First-principles data

tetragonal Hf3Pt4Sb4 (I-42m) by r2SCAN => calculated density 11.87 g/cm³, energy above the convex hull of competing phases -125 meV atom⁻¹, energy of cohesion 5.69 eV per atom
TiNbFe4 (F-43m) by r2SCAN => mean atomic volume 13 Å3/atom